| Formula | Symmetry | System | Theory | Remark | Calculated band gap [eV] |
|---|---|---|---|---|---|
| MnHfSb$_{2}$ (manganese hafnium antimonide) | P$\bar{3}$m1, No. 164 | - | HSE12 | - | 0.00 |
| CdCuZn$_{2}$O$_{4}$ (cadmium copper zinc oxide) | P2/m, No. 10 | pressure: 8 GPa | DFT (PBEsol) | - | 0.00 |
| Mo$_{2}$CoB$_{2}$ (molybdenum cobalt boride) | Immm, No. 71 | - | mBEEF | - | 0.00 |
| Ti-Ru-Co-Al compound TiRuCoAl | Pmmm, No. 47 | - | HSEsol | doubtful | 0.33 |
| NbMnSb (niobium manganese antimonide) | P4/nmm, No. 129 | - | DFT (PBEsol) | - | 0.00 |
| Pt-Ni-Sn compound PtNi$_{2}$Sn$_{4}$ | R$\bar{3}$m, No. 166 | - | optB88-vdW | - | 0.00 |
| C$_{14}$H$_{18}$Ag$_{2}$Cl$_{4}$As$_{2}$ | C2/m, No. 12 | - | HISS | - | 0.00 |
| GeTiO3 | P4mm | - | hybrid DFT (HSE06) | - | 2.88 |